compound	symmetry	system	theory	remark	distance from the Sn atom to its nearest neighbour, Bi (charge -2) [Å]	displacement of the Sn atom from the lattice site (charge -2) [Å]
rhombohedral bismuth selenide	R-3m	Sn<sub>Se</sub> defect, on the 6c site with 3 Bi neighbours at a mean 2.85 Å	DFT-HSE06	this charge state isn't settled	3.02	0.63